First-principles data

Formula	Case	Method	Remark	E(+1/0) − EV, with EV of Si [eV]
V_O–F complex near the Si(001)/Si4O5N2 interface	within non-crystalline Si4O5N2, 0.3 Å from interface no. 1	TASK	one site in one model; one charge is only metastable; its depth differs with its charge; the same calculation in HSE06 missed its lab check	-0.10